r2SCAN meta-GGA predicts that the Pr-Mg-Zn compound PrMg3Zn4 (P4/mmm) has a formation energy per atom of -0.2 eV/atom.
r2SCAN+rVV10 gives the thallium gold sulfide TlAuS3 (C2/c) a formation energy per atom of -0.1 eV/atom.
DFT (PBE) gives SrCrHO2 (P4/mmm) a formation energy per atom of -1.8 eV/atom.
r2SCAN+U predicts that K1 Mo1 O6 Sr1 W1 (F-43m) has a formation energy per atom of -2.5 eV/atom.
DFT (PBE) predicts that monoclinic BiSbO4 (C2/c) has a formation energy per atom of -1.3 eV/atom.
DFT (PBE) gives the gold tin fluoride AuSnF8 (P-1) (spin-unpolarized) a formation energy per atom of -1.6 eV/atom.
r2SCAN+U predicts that the iron vanadium fluoride FeVF6 (R-3) has a formation energy per atom of -2.9 eV/atom.
DFT (PBE) predicts that the gadolinium zirconium nitride GdZrN2 (R-3m) has a formation energy per atom of -1.7 eV/atom.
r2SCAN meta-GGA gives the thallium copper beryllium fluoride Tl2CuBeF6 (P-1) a formation energy per atom of -2.4 eV/atom.
r2SCAN+rVV10 predicts that the cobalt iron telluride CoFeTe2 (P-3m1) (spin-unpolarized) has a formation energy per atom of 0.2 eV/atom.
r2SCAN meta-GGA predicts that lead metastannate (P-31c) has a formation energy per atom of -1.6 eV/atom.
r2SCAN+rVV10 gives the sodium cadmium selenide Na2CdSe2 (Ibam) a formation energy per atom of -1.0 eV/atom.
HSE06 hybrid DFT gives KNaIn2Te4 (I-4) a formation energy per atom of -0.7 eV/atom.
r2SCAN meta-GGA gives the thallium palladium selenide Tl2PdSe2 (Immm) a formation energy per atom of -0.4 eV/atom.
r2SCAN+rVV10 gives VI3 (Cmcm) a formation energy per atom of -0.6 eV/atom. As measured, VI3 (phase not stated) has a formation enthalpy of -280.3 kJ/mol (298 K).
r2SCAN+U predicts that Sr2Fe2O5 (Fdd2) has a formation energy per atom of -2.3 eV/atom. Experimentally, Sr2Fe2O5 (Ima2) has a formation enthalpy of -509.6 kcal/mol (298 K).